First-principles data

r²SCAN+rVV10//rev-vdW-DF2 run on the reaction Mo(acac)2* + O* → Mo(acac)* + CH3C(O)2CHC(CH3)O* on Mo(110), acac: acetylacetonate (remark: the same calculation in rev-vdW-DF2 missed its lab check; the saddle has no imaginary mode on a rigid slab; the saddle is only one stage's, and another may be higher; DFT didn't follow the whole path) finished: activation barrier from the separately adsorbed reactants = 3.09 eV